## GdPS (Pnma)
GGA-PBE results
density: 6.03 g/cm³
energy above competing phases: 17 meV/atom
cohesive energy: 4.99 eV/atom
states at Fermi level: 0.00 per eV per atom

## C8N4S2 (Imm2)
r²SCAN+rVV10 results
density: 1.46 g/cm³
energy above competing phases: 607 meV/atom
cohesive energy: 5.62 eV/atom

## ordered Zr0.25Ti0.75Sb (P-3m1)
r²SCAN results
density: 6.55 g/cm³
energy above competing phases: 4 meV/atom
cohesive energy: 4.36 eV/atom
states at Fermi level: 0.79 per eV per atom

## Mg2NbN3 (C2/c)
r²SCAN results
density: 4.91 g/cm³
energy above competing phases: 32 meV/atom
cohesive energy: 5.25 eV/atom

## YIrB (P42/mmc)
GGA-PBE results
density: 9.21 g/cm³
energy above competing phases: 322 meV/atom
cohesive energy: 6.34 eV/atom
states at Fermi level: 0.65 per eV per atom

## CuNi4O5 (C2/m)
r²SCAN results
density: 6.85 g/cm³
energy above competing phases: 14 meV/atom
cohesive energy: 4.74 eV/atom

## Ba2Zn2Te3F2 (I-4m2)
r²SCAN results
density: 5.59 g/cm³
energy above competing phases: 2 meV/atom
cohesive energy: 3.85 eV/atom

## SrCaSi2N4 (Pc)
r²SCAN results
density: 3.95 g/cm³
cohesive energy: 5.42 eV/atom

## K2MnO2 (Ibam)
r²SCAN results
density: 3.21 g/cm³
energy above competing phases: 53 meV/atom
cohesive energy: 3.70 eV/atom

## LiMnRuBr6 (P-1)
r²SCAN+U+rVV10 results
density: 4.78 g/cm³
energy above competing phases: 34 meV/atom

## Y4GeTe4 (P-3m1)
r²SCAN+rVV10 results
density: 5.54 g/cm³
energy above competing phases: 54 meV/atom
cohesive energy: 5.02 eV/atom

## β-AuSe (C2/m)
r²SCAN+rVV10 results
density: 9.78 g/cm³
energy above competing phases: -55 meV/atom
cohesive energy: 3.35 eV/atom

## YbZn2Al2 (I4/mmm)
r²SCAN results
density: 6.47 g/cm³
energy above competing phases: -50 meV/atom
cohesive energy: 2.82 eV/atom
states at Fermi level: 0.54 per eV per atom

## LaPdZn4Si2 (P4/mmm)
r²SCAN results
density: 6.54 g/cm³
cohesive energy: 3.37 eV/atom
states at Fermi level: 0.25 per eV per atom

## PtSe2 (P-3m1)
r²SCAN results
density: 8.40 g/cm³
energy above competing phases: -114 meV/atom
cohesive energy: 4.04 eV/atom
measured: density = 9.53 g/cm³

## (CH3OCl)(HCl) (P21)
r²SCAN+D4 results
density: 1.57 g/cm³
energy above competing phases: 175 meV/atom

## PdAlO2 (R-3m)
r²SCAN results
density: 6.63 g/cm³
energy above competing phases: -11 meV/atom
cohesive energy: 5.57 eV/atom
states at Fermi level: 0.11 per eV per atom

## BaAuAs (P63/mmc)
HSE results
density: 8.23 g/cm³

## La2OCl4 (P21/m)
r²SCAN+rVV10 results
density: 4.50 g/cm³
energy above competing phases: 55 meV/atom
cohesive energy: 5.49 eV/atom

## AuPO4 (C2/c)
r²SCAN results
density: 5.70 g/cm³
energy above competing phases: -123 meV/atom
cohesive energy: 4.46 eV/atom

## K3RuO4 (P-1)
r²SCAN results
density: 3.43 g/cm³
cohesive energy: 3.98 eV/atom

## Ba2BiRuO6 (R-3)
r²SCAN results
density: 7.42 g/cm³
energy above competing phases: -12 meV/atom
cohesive energy: 5.02 eV/atom

## TiNbS2 (P-6m2)
r²SCAN results
density: 5.59 g/cm³
energy above competing phases: 32 meV/atom
cohesive energy: 5.62 eV/atom
states at Fermi level: 0.59 per eV per atom

## Ni2PdPt (I4/mmm)
GGA-PBE results
density: 13.06 g/cm³
energy above competing phases: 20 meV/atom
cohesive energy: 4.73 eV/atom
states at Fermi level: 1.54 per eV per atom

## RbMnCrS2 (I-4m2)
r²SCAN results
density: 3.47 g/cm³
cohesive energy: 3.49 eV/atom

## FeVSiO5 (C2/c)
r²SCAN results
density: 4.01 g/cm³
cohesive energy: 6.00 eV/atom
states at Fermi level: 0.017 per eV per atom

## BaYCuTe3 (Cmcm)
GGA-PBEsol results
density: 6.24 g/cm³

## Pd15Tl4Pb (P4/mmm)
r²SCAN results
density: 13.09 g/cm³
energy above competing phases: 30 meV/atom
cohesive energy: 3.86 eV/atom
states at Fermi level: 0.79 per eV per atom

## HfRhPb (F-43m)
r²SCAN results
density: 12.48 g/cm³
energy above competing phases: 145 meV/atom
cohesive energy: 5.36 eV/atom
states at Fermi level: 1.10 per eV per atom

## TcGa2Ge (Pmn21)
r²SCAN results
density: 7.16 g/cm³
cohesive energy: 4.19 eV/atom

## LiPO2F2 (C2/m)
r²SCAN results
density: 2.00 g/cm³
energy above competing phases: -20 meV/atom
cohesive energy: 4.75 eV/atom

## CoO(OH) (P21/c)
r²SCAN+rVV10 results
density: 5.65 g/cm³
cohesive energy: 4.55 eV/atom
measured: CoO(OH) (R-3m): density = 4.6 g/cm³